Computed values

compound  symmetry  case  theory  remark  result  lab value
Co3NiSi8  Cmmm  neutral Co interstitial, 24-atom cell, from the pure elements  DFT-PBEsol  -  defect formation energy -0.08 eV  -
rhombohedral AgHg2InY4  R-3m, rhombohedral  (11-20) slab, slab thickness = 5.2 Å  r2SCAN+rVV10  -  work function 3.60 eV  -
MgSnSSe  R3m  (11-20) surface, 5.9 Å film  HSE06@PBE  -  calculated band gap 2.28 eV  -
trigonal Ba5Nb2O15Ta2  P-3m1, trigonal  -  HSE06@PBE  -  calculated band gap 5.00 eV  -
clausthalite (lead(II) selenide)  -  -  hybrid DFT (HSE06)  -  calculated smallest direct gap 0.715 eV  smallest direct gap 0.29 eV (rocksalt, 300 K)
NbSeTe  P63mc  sheet, 3 layers  SCAN  -  density of states within about 0.2 eV of the Fermi level 0.957 states/eV per atom  -
monoclinic ordered Hf0.5Zr0.5SSe  C2, monoclinic  -  DFT-PBEsol  -  energy of formation -1.07 eV/atom  -
Cs3Y3N2  P-62m  O substituting for N, 1 in 6  DFT-PBE  -  density of states within about 0.4 eV of the Fermi level 1.043 states/eV per atom  -
cubic In3La  Pm-3m, cubic  (111) slab, slab thickness = 10.8 Å  revPBE  doubtful: it includes the strain energy of another functional's geometry  surface energy 0.59 J/m2  -
rock-salt zirconium monocarbide  Fm-3m, cubic  neutral Zr monovacancy, zirconium-rich, 32 atoms/cell  DFT-PBE  -  defect formation energy 8.98 eV  -
CdHgZnS3  P3m1  -  PET-OMat-S (machine-learned potential)  -  energy of formation -0.50 eV/atom  -
YSc4N5  C2/m  -  DFT-PBEsol  -  lowest optical phonon at the zone centre (negative if imaginary) 182.1 cm⁻¹  -
orthorhombic ordered Ta0.5Nb0.5As  Imm2, orthorhombic  -  PET-MAD-S 1.6 (machine-learned potential)  -  volume 17.5 Å³/atom  -
tetragonal CN2Ti2Zr  I4/mmm, tetragonal  (110) slab, slab thickness = 8.8 Å  DFT-PBEsol  -  surface energy 1.24 J/m2  -
magnesia  -  (001) slab, slab thickness = 16.8 Å  PBE+D3  -  ionization energy 5.09 eV  MgO (Fm-3m): ionisation energy 6.7 eV (MIES)
trigonal PbSSe2Sn2  P-3m1, trigonal  neutral Sn monovacancy, 24 atoms per supercell, pure elements as reference  DFT-PBEsol  -  defect formation energy 1.15 eV  -
aluminum nitride  -  (10-10) slab, slab thickness = 5.4 Å  r2SCAN+D3(BJ)  doubtful: it includes the strain energy of another functional's geometry  surface energy 2.47 J/m2  -
rhombohedral As2Ga6InSb5  R3m, rhombohedral  -  DFT (r2SCAN)  -  energy of formation -0.27 eV/atom  -
hexagonal C2MoSi  P6_3mc, hexagonal  -  DFT-PBEsol  -  lattice constant a 3.091 Å; lattice constant c 11.12 Å  -
orthorhombic Ag9AuBiIn  Amm2, orthorhombic  -  rSCAN  -  density of states within about 0.4 eV of the Fermi level 0.270 states/eV per atom  -
monoclinic zirconium(IV) chloride  P2/c, monoclinic  -  PBE+D3(BJ)  -  mean distance from Zr to its 6 nearest neighbours 2.497 Å  -
TiReSi  P-62m  (10-10) surface, 19.7 Å film  DFT (r2SCAN)  doubtful: it includes the strain energy of another functional's geometry  surface energy 2.97 J/m2  -
pyrite-type iridium dioxide  -  (110) slab, slab thickness = 5.2 Å  vdW-DF2  doubtful: it includes the strain energy of another functional's geometry  surface energy 1.99 J/m2  -
orthorhombic CN2NbTa2  Amm2, orthorhombic  (010) slab, slab thickness = 4.6 Å  MACE-MPA-0 (machine-learned potential)  -  surface energy 2.76 J/m2  -